First-principles data

r2SCAN+rVV10 on rescaled rev-vdW-DF2 geometries gives a layer of atomic H on the ferromagnetic Co(0001) surface (hydrogen coverage 10.5 nm⁻²) (remark: the same calculation in rev-vdW-DF2 missed its lab check on pure metals) an average H binding energy per atom relative to gas-phase ½ H2, negative when exothermic of -0.55 eV. RPBE on rescaled rev-vdW-DF2 geometries predicts that a layer of atomic H on the Mo/Si-terminated tetragonal MoSi2(110) surface (9.3 H atoms/nm²) (remark: the same calculation in rev-vdW-DF2 missed its lab check on pure metals; metastable, as a structure with two adatoms bonded lies lower) has an average H binding energy per atom relative to gas-phase ½ H2, negative when exothermic of -0.15 eV. r2SCAN+rVV10 on rescaled rev-vdW-DF2 geometries gives an atomic H adlayer on the stepped Ir(211) surface (hydrogen coverage 15.1 nm⁻²) (remark: the same calculation in rev-vdW-DF2 missed its lab check on pure metals) an average H binding energy per atom relative to gas-phase ½ H2, negative when exothermic of -0.68 eV.